Calculated properties

According to BEEF-vdW, the (100) facet of Cu₈In (space group No. 139) (film 11.6 angstroms in thickness) has a N(E) within ~0.2 eV of E_F of 0.342 states/eV per atom.
According to r2SCAN, a Pd substitutional on Al (Pd_{Al}) in B3 AlP (site fraction 1/27) (remark: doubtful: the moment doesn't fit the electron count, so bands are partly filled on this k-mesh) has a net spin magnetisation per cell of 1.25 μB and a largest on-site spin moment of 0.314 μB.
According to BEEF-vdW, a neutral Mn antisite on the Pt site (Mn_{Pt}) in MnPtCu₂ (space group No. 123) (vs. pure elements, 32 atoms/cell) (remark: doubtful: it includes the strain energy of another functional's geometry) has a defect formation enthalpy ΔH_f of 1.4 eV.
According to r2SCAN+rVV10, LiP (space group P21/c) has an enthalpy of formation of -0.6 eV/atom.